r2SCAN gives Pt3AgP (C2/m) a perceptual lightness L* of 76, a colour parameter a* of 0.00, a colour coordinate b* of 6 and a C* value in CIELAB color space of 6.
r2SCAN gives AgCu3 (P21/m) a perceptual lightness L* of 86, a colour parameter a* of 2, a colour coordinate b* of 10 and a C* value in CIELAB color space of 11.
r2SCAN+rVV10 predicts that Ga2SrSb2 (R-3m) has a perceptual lightness L* of 73, a colour parameter a* of 0.00, a colour coordinate b* of -4 and a C* value in CIELAB color space of 4.
r2SCAN predicts that ZnAg3Na2 (R-3m) has a perceptual lightness L* of 93, a colour parameter a* of 0.00, a colour coordinate b* of 1 and a C* value in CIELAB color space of 1.
r2SCAN predicts that SnNi2Sr (R-3m) has a perceptual lightness L* of 72, a colour parameter a* of -2, a colour coordinate b* of -4 and a C* value in CIELAB color space of 4.
r2SCAN predicts that Zn3Ru4Nb2 (P-3m1) has a perceptual lightness L* of 82, a colour parameter a* of 2, a colour coordinate b* of -2 and a C* value in CIELAB color space of 3.
r2SCAN gives AlGaCuSr (R3m) a perceptual lightness L* of 72, a colour parameter a* of 2, a colour coordinate b* of -4 and a C* value in CIELAB color space of 5.
r2SCAN gives ZnAg3Ba2 (Fmmm) a perceptual lightness L* of 83, a colour parameter a* of 0.00, a colour coordinate b* of 2 and a C* value in CIELAB color space of 2.
r2SCAN predicts that RhPt2Si (Fmmm) has a perceptual lightness L* of 80, a colour parameter a* of 0.00, a colour coordinate b* of 0.00 and a C* value in CIELAB color space of 1.
r2SCAN predicts that PtZrMg2 (Cmcm) has a perceptual lightness L* of 75, a colour parameter a* of 3, a colour coordinate b* of 0.00 and a C* value in CIELAB color space of 3.
r2SCAN gives Ga11RhLa (C2/m) a perceptual lightness L* of 87, a colour parameter a* of 2, a colour coordinate b* of 0.00 and a C* value in CIELAB color space of 2.
r2SCAN gives WV8Nb3 (P3m1) a perceptual lightness L* of 84, a colour parameter a* of -1, a colour coordinate b* of 2 and a C* value in CIELAB color space of 2.
r2SCAN gives Ru4Ti5Hf (P4/mmm) a perceptual lightness L* of 80, a colour parameter a* of 1, a colour coordinate b* of -2 and a C* value in CIELAB color space of 2.
r2SCAN predicts that Au2AgMg3 (P4/mmm) has a perceptual lightness L* of 94, a colour parameter a* of -1, a colour coordinate b* of 0.00 and a C* value in CIELAB color space of 1.
r2SCAN predicts that SrGa2Al2 (P4/nmm) has a perceptual lightness L* of 80, a colour parameter a* of 1, a colour coordinate b* of -5 and a C* value in CIELAB color space of 5.
r2SCAN gives GaVRu2 (P4/mmm) a perceptual lightness L* of 82, a colour parameter a* of -1, a colour coordinate b* of -2 and a C* value in CIELAB color space of 2.
r2SCAN gives NiCoGd3 (C2/m) a perceptual lightness L* of 78, a colour parameter a* of 1, a colour coordinate b* of 2 and a C* value in CIELAB color space of 2.
r2SCAN predicts that Cu6BaAs2 (P4/mmm) has a perceptual lightness L* of 74, a colour parameter a* of -3, a colour coordinate b* of 7 and a C* value in CIELAB color space of 7.
r2SCAN gives Y3Ni2Al7 (R-3m) a perceptual lightness L* of 78, a colour parameter a* of 0.00, a colour coordinate b* of -1 and a C* value in CIELAB color space of 1.
r2SCAN gives In6PtBa (P4/mmm) a perceptual lightness L* of 82, a colour parameter a* of -1, a colour coordinate b* of -2 and a C* value in CIELAB color space of 2.
r2SCAN gives Ta9Ni2S6 (P-62m) a perceptual lightness L* of 73, a colour parameter a* of 4, a colour coordinate b* of 3 and a C* value in CIELAB color space of 5.
r2SCAN predicts that Hf2RhIr (Cmcm) has a perceptual lightness L* of 75, a colour parameter a* of 2, a colour coordinate b* of 7 and a C* value in CIELAB color space of 7.
r2SCAN predicts that Ir2VMg (P4/mmm) has a perceptual lightness L* of 78, a colour parameter a* of 1, a colour coordinate b* of -1 and a C* value in CIELAB color space of 2.
r2SCAN+rVV10 gives AuLa4AsSe2 (P2/m) a perceptual lightness L* of 52, a colour parameter a* of -1, a colour coordinate b* of -8 and a C* value in CIELAB color space of 8.
r2SCAN gives CaLaMg2Sn2 (P-3m1) a perceptual lightness L* of 75, a colour parameter a* of 2, a colour coordinate b* of -2 and a C* value in CIELAB color space of 3.
r2SCAN predicts that Sc3Zr2Ag3 (Immm) has a perceptual lightness L* of 77, a colour parameter a* of 3, a colour coordinate b* of 2 and a C* value in CIELAB color space of 4.
r2SCAN gives Ga6Ni10B (P-31m) a perceptual lightness L* of 74, a colour parameter a* of 1, a colour coordinate b* of 7 and a C* value in CIELAB color space of 7.
r2SCAN predicts that AgZnAl2 (C2/m) has a perceptual lightness L* of 90, a colour parameter a* of 2, a colour coordinate b* of 0.00 and a C* value in CIELAB color space of 3.
r2SCAN gives In4Ba3Ge2 (C2/m) a perceptual lightness L* of 72, a colour parameter a* of 2, a colour coordinate b* of -1 and a C* value in CIELAB color space of 2.
r2SCAN gives VNiPt4 (Cmmm) a perceptual lightness L* of 88, a colour parameter a* of 0.00, a colour coordinate b* of 0.00 and a C* value in CIELAB color space of 0.00.
r2SCAN gives La3Cu8Ga3 (C2/m) a perceptual lightness L* of 80, a colour parameter a* of -1, a colour coordinate b* of 4 and a C* value in CIELAB color space of 4.
r2SCAN predicts that Ga2ZnAg (Pmna) has a perceptual lightness L* of 92, a colour parameter a* of 0.00, a colour coordinate b* of 2 and a C* value in CIELAB color space of 2.